Computed values

Q: What does PET-MAD-S 1.6 (machine-learned potential) give for Al3CuPt in P3m1?
A: The bulk modulus B is 125 GPa.

Task: estimate the MACE-MPA-0 (machine-learned potential) result for Y2TaNbO8 in P2.
Answer: bulk modulus B 138 GPa

Q: What does MACE-MPA-0+D3(BJ) (machine-learned potential) give for InScYN3 in Imm2?
A: The bulk modulus B is 184 GPa.

Q: What does MACE-MPA-0 (machine-learned potential) give for TcReAg2O8 in I-4?
A: The bulk modulus B is 28 GPa.